Calculated properties

Calculations on hexagonal Ac3TiBi5 intermetallic (P63/mcm, No. 193) with r2SCAN+rVV10 yield a theoretical density of 10.24 g/cm^3, a signed distance to the hull of all other phases (positive above) of -15 meV atom⁻¹, an atomization energy per atom of 4.18 eV atom⁻¹ and an electronic DOS g(EF) of 0.29 per eV per atom.